First-principles data

GaIrTiMg (F-43m, cubic) was studied in GGA-PBEsol, where its elastic constant C44 equals 116.2 GPa and its Poisson's ratio νH in the Hill approximation equals 0.332.

Within GGA-PBEsol, Mg3SSe2 (Immm) (at 10 GPa) is found to have an atomic volume of 17.2 Å3/atom.

Within GGA-PBEsol, CdK3H5 (I4/mcm, tetragonal) is found to have a me* of 0.57 m_e.

CuMo (Pmma, orthorhombic) was studied in MACE-MPA-0 (machine-learned potential), where its frequency of the lowest Γ-point optical mode (negative values denote imaginary frequencies) equals 23.67 1/cm.

Zn3Mg3S2Te3Se (Cm, monoclinic) (under uniaxial strain of -1% in the [010] direction) was studied in r²SCAN, where its frequency of the lowest Γ-point optical mode (negative values denote imaginary frequencies) equals 39.45 1/cm, its average high-frequency dielectric constant equals 5.602 and its direction-averaged n(0) equals 2.367.

Rh9TaZr2 (P-3m1, trigonal) was studied in GGA-PBEsol, where its electronic DOS in a window of about ±0.4 eV centered on the Fermi energy equals 0.795 states/eV per atom, its G_VRH equals 142.2 GPa, its VRH Young's modulus equals 359.9 GPa, its maximum phonon frequency at Γ (simulation cell) equals 243.1 1/cm, its excess enthalpy over a mechanical mixture of Pm-3m TaRh3 and Pm-3m ZrRh3 equals -4.679 meV per atom and its Poisson's ratio νH in the Hill approximation equals 0.265.

Within HSE, Nb2AlC MAX phase (P63/mmc) is found to have a ΔEf of -0.68 eV atom⁻¹.

Within TASK, rutile germanium(IV) oxide (P4_2/mnm, tetragonal) (under uniaxial strain of +1.6% in the [110] direction) is found to have a calculated minimum direct band gap of 3.037 eV. Experimentally, unstrained GeO2 (rutile, P42/mnm) has an optical gap of 5.35 eV (direct-allowed transition).

NiAs-type AlP (P63/mmc) was studied in r²SCAN, where its electronic DOS in a window of about ±0.2 eV centered on the Fermi energy equals 0.123 states/eV per atom.

Within HSE, In2MnHgF6 (Fm-3m) is found to have a calculated electronic band gap of 1.72 eV.

Within r²SCAN, Pd2NiTi (P4/mmm, tetragonal) (under 6 GPa) is found to have an atomic volume of 13.3 Å3/atom.

AlCuNi2 (I4/mmm, tetragonal) (under biaxial strain of -1% in the (001) plane) was studied in GGA-PBEsol (remark: without LO-TO splitting), where its maximum zone-center phonon frequency (no LO-TO splitting) equals 337 1/cm.

BiAu3Te4 (C2/m, monoclinic) (lattice fixed to that of Ag3BiTe4) was studied in r²SCAN, where its mean nearest-neighbour distance equals 2.828 Å and its average Au-site bond length (6 nearest neighbors) equals 3.022 Å.

NbAu3Se3Te (R3m, rhombohedral) was studied in WC, where its atomic volume equals 27.8 Å3/atom.

NbNaSe2 (P6_3/mmc, hexagonal) was studied in GW (G0W0 from PBE), where its calculated electronic band gap equals 0.82 eV.

Within optPBE-vdW, GeSb2Se2Te2 (R-3m, rhombohedral) is found to have an atomic volume of 28.5 Å3/atom.

Within MACE-MPA-0 (machine-learned potential), AgTmSe2 (P-42_1m, tetragonal) is found to have a ΔEf of -1.21 eV atom⁻¹.

Within r²SCAN, caesium hexachloroniobate(V) (R-3, rhombohedral) (under 6 GPa) is found to have an atomic volume of 23.7 Å3/atom.

MgLi3Sc8 (Cm, monoclinic) was studied in SevenNet-l3i5 (machine-learned potential), where its maximum phonon frequency at Γ (simulation cell) equals 311.9 1/cm.

GaCuBeSe3 (Cm, monoclinic) was studied in r2SCAN+SOC, where its atomic volume equals 20.2 Å3/atom.

Pd5AgTe (P4/mmm) was studied in HSE, where its atomic volume equals 17.1 Å3/atom.

Within DD-r2SCANH, Cd2Zn4Se4STe (P1) is found to have a calculated electronic band gap of 2.55 eV.

RuLaBa2O6 (R-3, rhombohedral) ((0001) plane strained biaxially by +1.5%, remaining dimensions unchanged) was studied in HSE (remark: not the ground state), where its calculated electronic band gap equals 2.25 eV.

SnTi2Mg (P4/mmm, tetragonal) was studied in GGA-PBEsol, where its Debye temperature (elastic) equals 410.5 K.